Computed values

Compound	Symmetry	System	Functional	Remark	H–P distance to the 4 nearest P neighbors [Å]	H–P bond-stretching force constant (4 nearest P neighbours) [eV/Å²]	H–B distance to the 6 nearest B neighbors [Å]	H–B bond-stretching force constant (6 nearest B neighbours) [eV/Å²]
zinc-blende boron phosphide	F$\bar{4}$3m	interstitial hydrogen atom, charge -1	GGA-PBEsol	from a small supercell, whose images affect the defect strongly	1.92	-0.6	2.29	1.5